Computed values

Task: estimate the PBE+D3(BJ) result for a neutral missing tungsten atom (site 3 of 4) in W4SSe7 (space group P3m1) (36-atom simulation cell).
Answer: mean radial shift ⟨Δr⟩ of the defect's first neighbours (negative if inward) 0.012 Å and largest atomic shift in the host crystal 0.151 Å

Task: estimate the DFT (LDA) result for the Ti-Ta-Nb-Al compound TiTaNbAl9 (space group Fmm2).
Answer: density of states N(E) averaged over approximately E_F ± 0.4 eV 0.271 states/eV per atom